Calculated properties

Ta2O5 (tantalum(V) oxide) (Pmmn, No. 59), -1.5% biaxial strain in the (001) plane by CHGNet 0.3.0 (machine-learned potential) -> energy difference ΔE with respect to the unstrained lattice 8.779 meV per atom, average in-plane stress (tensile positive) -6.371 GPa
ZrWSn2Se4S4 (C2/m), +1.5% biaxial strain in the (100) plane, other dimensions held by r²SCAN -> energy difference ΔE with respect to the unstrained lattice 2.892 meV per atom, average in-plane stress (tensile positive) 1.293 GPa
Al2Cu (P-3m1, No. 164), +2% biaxial strain in the (0001) plane, other dimensions held by LDA (remark: doubtful) -> energy difference ΔE with respect to the unstrained lattice 7.836 meV per atom
In2Ga3AlN6 (Cm, No. 8), +1.5% biaxial strain in the (001) plane by SevenNet-l3i5 (machine-learned potential) -> energy difference ΔE with respect to the unstrained lattice 4.686 meV per atom, average in-plane stress (tensile positive) 3.815 GPa
HgZnSSe (P3m1, No. 156), -0.8% biaxial strain in the (0001) plane by PBEsol -> energy difference ΔE with respect to the unstrained lattice 1.032 meV per atom, average in-plane stress (tensile positive) -0.797 GPa
VSe2 (vanadium(IV) selenide), 2D sheet, -1.5% uniaxial strain along a shortest lattice vector by MACE-MPA-0 (machine-learned potential) -> energy difference ΔE with respect to the unstrained lattice 1.330 meV per atom, in-plane uniaxial stress (+ tensile, − compressive) -0.878 N/m
calcite-type iron(II) carbonate, +3% uniaxial strain along [1-100], other dimensions held by PET-OMat-S (machine-learned potential) -> energy difference ΔE with respect to the unstrained lattice 5.326 meV per atom, axial stress under uniaxial loading (tensile positive) 5.277 GPa
ilmenite-type magnesium metasilicate, -1.5% biaxial strain in the (0001) plane by r²SCAN -> energy difference ΔE with respect to the unstrained lattice 7.796 meV per atom, average in-plane stress (tensile positive) -9.232 GPa
ordered Si0.5Ge0.5 (Pmm2, No. 25), +3% biaxial strain in the (001) plane by r²SCAN (remark: doubtful) -> energy difference ΔE with respect to the unstrained lattice 18.60 meV per atom
HfWO5 (Pm, No. 6), -0.75% biaxial strain in the (100) plane by PBE -> energy difference ΔE with respect to the unstrained lattice 1.280 meV per atom, average in-plane stress (tensile positive) -1.686 GPa
alpha-nickel sulphide (P6_3/mmc, No. 194), +2% biaxial strain in the (0001) plane by MACE-MPA-0 (machine-learned potential) -> energy difference ΔE with respect to the unstrained lattice 6.492 meV per atom, average in-plane stress (tensile positive) 3.801 GPa
ordered Ge0.5Si0.5O2 (I-4, No. 82), +2% uniaxial strain along [001], other dimensions held by PET-OMat-S (machine-learned potential) -> energy difference ΔE with respect to the unstrained lattice 1.412 meV per atom, axial stress under uniaxial loading (tensile positive) 1.454 GPa
double perovskite Cs2AgAsCl6, -1.2% uniaxial strain along [001] by PBEsol -> energy difference ΔE with respect to the unstrained lattice 0.642 meV per atom, axial stress under uniaxial loading (tensile positive) -0.660 GPa
spinel sodium wolframate, -4.5% uniaxial strain along [111], other dimensions held by CHGNet 0.3.0 (machine-learned potential) -> energy difference ΔE with respect to the unstrained lattice 5.816 meV per atom, axial stress under uniaxial loading (tensile positive) -2.989 GPa
Cs2SnGeI6 (P4/m, No. 83), -3% uniaxial strain along [100], other dimensions held by PET-OMAD-S (machine-learned potential) -> energy difference ΔE with respect to the unstrained lattice 3.311 meV per atom, axial stress under uniaxial loading (tensile positive) -0.842 GPa
Nb2Mo2S5Se3 (P3m1), +1.6% biaxial strain in the (0001) plane by r2SCAN+D3(BJ) -> energy difference ΔE with respect to the unstrained lattice 7.073 meV per atom, average in-plane stress (tensile positive) 3.707 GPa